Task: estimate the HSE06 on r²SCAN geometries result for an In atom (bonded to 6 O at 2.10 to 2.39 Å) in InGaZnO4 with an amorphous structure (quenched structure 2, no defects) (remark: such values missed their lab check, which had only other elements; a learned potential made the glass).
Answer: C_Q(¹¹⁵In) -165 MHz

Q: What does DFT (PBEsol) give for interstitial Na in wurtzite GaN (P63mc) (in the lowest form on its migration path) (remark: not checked against measurements)?
A: The relaxation volume in charge state +1 with the Fermi level at the valence band maximum is 11.0 Å³ and the Ω_rel for q = +1 with EF at the conduction-band minimum is 16.6 Å³.

Task: estimate the RPBE//r²SCAN+rVV10 result for O/Ge(100), coverage 18.8 O nm⁻², adsorbed on the clean p(2×2) buckled-dimer reconstruction (periodic surface cell, 1.28 nm² in area) (remark: a rebuilt layer, which a real surface needn't reach; r2SCAN+rVV10 missed its lab check on level shifts).
Answer: vacuum potential energy step change from the unmodified surface, relative to the deep-slab potential 0.98 eV

Q: What does r²SCAN+rVV10//rev-vdW-DF2 give for the reaction Al(N(CH3)2)2(Cp)* → Al(N(CH3)2)2* + (Cp)* on Al-terminated Al3Ti(110) (remark: the same calculation in rev-vdW-DF2 missed its lab check; the barrier may be too low, as DFT didn't follow the whole path)?
A: The intrinsic activation energy of the surface step, from the adsorbed reactant is 0.55 eV and the energy of the activated complex relative to the reactant in the gas phase is -2.28 eV.

Task: estimate the ωB97M-V without VV10//ωB97X-D3(BJ) result for gaseous TaF5 (name: tantalum pentafluoride) (remark: not checked against measurements).
Answer: mean static electronic polarisability 5.88 Å³

Task: estimate the ωB97M-V//ωB97X-D3(BJ) result for gaseous AlMeEt⁻ (anion of: ethyl(methyl)aluminium).
Answer: multiplicity of the electronic ground state 1

Q: What does HISS give for an O vacancy with added F near the interface of amorphous Al2O3 on β-Ga2O3(-201) (1.1 Å into the β-Ga2O3 from interface 1) (remark: one site in one model; not checked against measurements)?
A: The F binding energy at fixed charge state q = +1 (free-atom reference, positive = bound) is 6.40 eV, the binding energy (positive if bound) relative to a free F atom (Fermi level at the VBM of β-Ga2O3) is 2.86 eV, the binding energy (positive if bound) relative to a free F atom (Fermi level at mid-gap of β-Ga2O3) is 5.54 eV and the binding energy (positive if bound) relative to a free F atom (Fermi level at the CBM of β-Ga2O3) is 3.75 eV.

Task: estimate the r²SCAN on r²SCAN+rVV10 geometries result for an O atom (in C13H17HfO; bonded to C and Hf) of the adsorbed product of the step Si-H* + Hf(MeCp)2Me(OMe) → Si-Hf(MeCp)2(OMe)* + CH4 on Si(100)-(2×1):H with H–Si–Si–H dimers (areal coverage of 0.85 per square nanometer) (remark: the product may have lower forms).
Answer: Q_Bader of O (ground state) -1.20 e, Bader charge on O in the core-hole state, including the charge of the hole -0.71 e and adsorbate's uptake of Bader electrons in response to core ionisation (overstates the charge transfer) 0.21